Simulation summary

r2SCAN run on Cr5S8 (C2/m) (remark: the magnetic order is undecided) finished: total magnetic moment per atom = 0.62 Bohr magnetons per atom
HSE06 run on La24MgAl7O48 (Cm, No. 8) (remark: the magnetic order is undecided) finished: total magnetic moment per atom = 0.01 Bohr magnetons per atom
r2SCAN+rVV10 run on LiMgInSe3 (Cm, No. 8) finished: total magnetic moment per atom = 0.00 Bohr magnetons per atom
r2SCAN run on TaW7 (R-3m, No. 166) finished: total magnetic moment per atom = 0.00 Bohr magnetons per atom
HSE06 run on Tm2(SO4)3 (Pbcn) (remark: 4f moments left out) finished: total magnetic moment per atom = 0.00 Bohr magnetons per atom
r2SCAN run on Heusler Cu2MnIn finished: total magnetic moment per atom = 1.00 Bohr magnetons per atom; vs measured: saturation moment per atom 0.988 μB (Heusler, 0 K)
r2SCAN run on LaNbSi (P4/nmm, No. 129) finished: total magnetic moment per atom = 0.00 Bohr magnetons per atom
r2SCAN run on Er2Cr2C3 (C2/m, No. 12) (remark: 4f moments left out) finished: total magnetic moment per atom = 0.00 Bohr magnetons per atom
r2SCAN run on lanthanum copper oxyselenide (P4/nmm, No. 129) finished: total magnetic moment per atom = 0.00 Bohr magnetons per atom
r2SCAN run on Mn2RuGe5 (P-4n2, No. 118) finished: total magnetic moment per atom = 0.08 Bohr magnetons per atom
r2SCAN+U run on LiNiSbO4 (P4_122, No. 91) finished: total magnetic moment per atom = 0.00 Bohr magnetons per atom
HSE06 run on Eu4H9 (I4/mmm, No. 139) (remark: the magnetic order is undecided) finished: total magnetic moment per atom = 2.08 Bohr magnetons per atom
r2SCAN run on Ce2Co3Ge5 (Ibam) (remark: the magnetic order is undecided) finished: total magnetic moment per atom = 0.00 Bohr magnetons per atom
HSE06 run on B20 RuGe finished: total magnetic moment per atom = 0.00 Bohr magnetons per atom
r2SCAN+rVV10 run on Rb2HgPdBr6 (I4/mmm, No. 139) finished: total magnetic moment per atom = 0.00 Bohr magnetons per atom
r2SCAN run on Pd3Se2 (R32) finished: total magnetic moment per atom = 0.00 Bohr magnetons per atom